Formula	Case	Theory	Remark	O(film)–Pt(electrode) contacts per unit interface area [per nm²]	Smallest interatomic separation between film-side O and electrode-side Pt [Å]	Mean separation of film O and electrode Pt atoms in contact across the interface [Å]	Hf(film)–Pt(electrode) contacts per unit interface area [per nm²]	Smallest interatomic separation between film-side Hf and electrode-side Pt [Å]	Mean separation of film Hf and electrode Pt atoms in contact across the interface [Å]
a shorted capacitor of polar (Pca21) Hf0.5Zr0.5O2 (111) between Pt(111) electrodes	10 cation planes thick, ordered alloy, fcc Pt strained to fit the film, abrupt single-domain model, polarization counted from cubic fluorite, at the interface that the polarization points toward	r²SCAN+rVV10	not checked against measurements; an electrode reconstructed	6.6	2.07	2.19	13.3	2.86	3.28